Calculated properties

Within PBE0-D3(BJ), the gas-phase reaction YCp3(C2H4) → YCp3 + C2H4 is found to have a shortest Y-C distance to the leaving ligand in the reactant of 3.137 Å, a longest Y-C distance to the leaving ligand in the reactant of 3.176 Å, a total Wiberg-Mayer bond order to the leaving ligand of 0.19, a Bader charge on the leaving ligand in the reactant of 0.00 e and an electronic dissociation energy to unrelaxed fragments of 42 kJ/mol.